Calculated properties

r2SCAN meta-GGA run on K₂TaRuO₆ [Fm3̄m, no. 225], Ti_Ta, 1 in 4 (remark: not the ground state; doubtful: the cells may be in different spin or electronic states, so their differences needn't come from the stated change) finished: a = 7.857 Å, ΔV_atom/V_atom = -1.185 %
DFT-LDA run on RuNiAl₁₂ [Amm2, no. 38], Ru_Al⁰ (next to 10 Al and 1 Ru), 42-atom cell, from the pure elements (remark: doubtful: it includes the strain energy of another functional's geometry) finished: formation energy E_f = -1.66 eV
HSE12+SOC run on Na2Tl3Br5, (100) film, about 13 Å thick (on the ordered crystal's own axes) finished: ionisation energy = 6.24 eV
r2SCAN meta-GGA run on Ti₅GaSi₂ [I4/mcm, no. 140] finished: near-Fermi-level density of states (DOS, window half-width ≈ 0.4 eV) = 1.040 states/eV per atom
DFT-LDA run on 2H-WS2 [P63/mmc], Te substituting for W, 1 in 8 finished: calculated largest spacing between adjacent energy levels near the Fermi level = 0.408 eV, calculated HOMO-LUMO energy gap ΔEHL = 0.016 eV [measured: undoped WS2 (2H, P63/mmc): band gap = 1.35 eV (bulk)]
DFT (PBEsol) run on Ca2PdAu, (010) film, about 9 Å thick (on the ordered crystal's own axes) finished: a = 5.735 Å, b-axis length = 7.794 Å, average nearest-neighbor distance = 2.845 Å, vertical distance between the top and bottom atoms = 6.632 Å
MS-PBEl run on Y₅PtAu₄ [P4/mmm, no. 123], (101) surface plane, 10.4 Å film finished: work function = 3.48 eV
r2SCAN meta-GGA run on V₄GaGeC₂ [P6̄m2, no. 187], (112̄0) surface plane, 7.3 Å film finished: specific surface energy = 2.65 J/m2